DFT results

SrLaCu2Sn12 [I4/mmm] / r²SCAN / V/N 27.8 Å³ per atom
half-Heusler YNiBi, -2% biaxial strain in the (001) plane / r²SCAN / V/N 21.7 Å³ per atom
Nb5B6 [Cmmm], +1% uniaxial strain along [010] / CHGNet 0.3.0 (machine-learned potential) / V/N 11.0 Å³ per atom
LiFeBr2I2 [C2] / r²SCAN / V/N 36.2 Å³ per atom